formula & symmetry & case & functional & lattice parameter along the a axis [angstrom] & lattice parameter b [angstrom] & unit cell dimension c [angstrom] & crystal density [g/cm³] & mean nearest-neighbour (NN) spacing [angstrom] & minimum distance from Zr to its nearest neighbors [angstrom] \\
\hline
ordered Hf1.5Zr0.5C & Pm, no. 6 & +2% [010] uniaxial strain & DFT (r2SCAN) & 5.551 & 3.357 & 5.676 & 10.79 & 2.255 & 2.300 \\